Q: What does PET-OMat-S+D3(BJ) (machine-learned potential) give for ordered GaTe$_{0.5}$Se$_{0.5}$ in No. 186?
A: The lowest optical phonon at the zone centre (negative if imaginary) is 17.26 cm⁻¹.

Task: estimate the PET-OMat-S (machine-learned potential) result for TiIr2Ge in Fm-3m.
Answer: lowest optical phonon at the zone centre (negative if imaginary) -83.73 cm⁻¹

Task: estimate the PET-MAD-S 1.6 (machine-learned potential) result for TaSiC2 in P-4m2 (on the lattice of TiSiC2).
Answer: lowest optical phonon at the zone centre (negative if imaginary) 246.3 cm⁻¹

Q: What does MACE-MPA-0 (machine-learned potential) give for Cd$_{3}$MnS$_{2}$Se$_{2}$ in No. 166?
A: The lowest optical phonon at the zone centre (negative if imaginary) is 44.21 cm⁻¹.

Q: What does r2SCAN+D3(BJ) give for montroydite (mercuric oxide) in No. 62 (under uniaxial strain of +1.5% in the [100] direction)?
A: The lowest optical phonon at the zone centre (negative if imaginary) is 38.56 cm⁻¹.

Task: estimate the SevenNet-0+D3(BJ) (machine-learned potential) result for C$_{7}$H$_{7}$FO$_{4}$ in No. 2.
Answer: lowest optical phonon at the zone centre (negative if imaginary) 20.42 cm⁻¹

Task: estimate the PET-OMat-S (machine-learned potential) result for B$_{6}$PBi$_{3}$Sb$_{2}$ in No. 156.
Answer: lowest optical phonon at the zone centre (negative if imaginary) 42.29 cm⁻¹

Task: estimate the PBEsol result for Mg$_{3}$Au$_{4}$Ga in No. 123.
Answer: lowest optical phonon at the zone centre (negative if imaginary) 28.29 cm⁻¹

Q: What does MACE-MPA-0 (machine-learned potential) give for Sr$_{2}$LuAsO$_{6}$ in No. 12?
A: The lowest optical phonon at the zone centre (negative if imaginary) is 31.35 cm⁻¹.

Task: estimate the CHGNet 0.3.0+D3(BJ) (machine-learned potential) result for C$_{20}$H$_{8}$Cl$_{4}$N$_{2}$ in No. 14.
Answer: lowest optical phonon at the zone centre (negative if imaginary) 12.95 cm⁻¹

Q: What does SevenNet-l3i5 (machine-learned potential) give for BaPbSn$_{2}$O$_{6}$ in No. 38?
A: The lowest optical phonon at the zone centre (negative if imaginary) is 43.50 cm⁻¹.

Q: What does PET-OMAD-S (machine-learned potential) give for In$_{4}$AlP$_{3}$As$_{2}$ in No. 44?
A: The lowest optical phonon at the zone centre (negative if imaginary) is 46.18 cm⁻¹.